A neutral P vacancy in Ca3AsP2 (P-62m) (36-atom cell) was studied in DFT-LDA (remark: doubtful), where its net spin magnetic moment per cell equals 0.437 μ_B and its maximum atom-resolved spin moment equals 0.024 μ_B.
Within r2SCAN meta-GGA, Sc5Bi3SbTe (Cm) is found to have a heat of formation of -1.02 eV atom⁻¹.
The (001) surface plane of Au₃CuIn (P2₁/c, monoclinic) (4.2 Å thick film) was studied in r2SCAN meta-GGA, where its avg. NN distance rNN equals 2.673 Å, its slab thickness between the outermost nuclei equals 3.139 Å and its shortest interatomic distance equals 2.587 Å.
Within PET-OMAD-S (machine-learned potential), CsCu3STe (Cm) is found to have an atomic volume of 29.5 Å^3/atom.